First-principles data

Within HSE06, C on O's site near the interface of amorphous Al2O3 on β-Ga2O3(-201) (at a depth of 0.8 Å inside the β-Ga2O3, measured from interface 1) (remark: one site in one model; one charge is only metastable; this method missed its lab check) is found to have a (-1/-2) trap energy level above the β-Ga2O3 valence band (ET − EV) of 5.07 eV.